Calculated properties

HSE06 on r²SCAN geometries gives an O atom (bonded to 1 In and 2 Ga at 1.82 to 2.11 Å) in amorphous In-Ga-Zn-O (In:Ga:Zn = 1:3:2) (defect-free, melt-quenched sample 6) (remark: such values missed their lab check; a learned potential made the glass) a ¹⁷O quadrupole coupling constant (C_Q) of 4.45 MHz. r²SCAN gives Be on Ga's site next to Sn on Ga's site in beta-Ga2O3 (C2/m) (charge 0, on the Ga site with 4 O at 1.84 to 1.87 Å and the Ga site with 6 O at 1.94 to 2.08 Å, atom: O with 1 Be at 1.91 Å, 1 Sn at 2.04 Å and 2 Ga at 2.09 to 2.10 Å, 1.9 Å from the defect) a ground-state Bader charge of O of -1.36 e and a change in O Bader charge relative to the perfect crystal of -0.05 e.